First-principles data

| crystal | system | functional | remark | energy of the transition state less that on the clean surface, both relative to the gas [eV] |
|---|---|---|---|---|
| decomposition of adsorbed Rh(CH2CHCH2)3 to adsorbed Rh(CH2CHCH2)2 and adsorbed CH2CHCH2 on Rh(111) with 5.1 preadsorbed H atoms per nm² | 1.57 nm² cell | r²SCAN+rVV10//rev-vdW-DF2 | the same calculation in rev-vdW-DF2 missed its lab check on clean surfaces' barriers; the clean surface was searched harder than the layer; only an estimate, as no saddle converged; the slab's lower magnetic state isn't used; the clean surface's value is doubtful | -0.01 |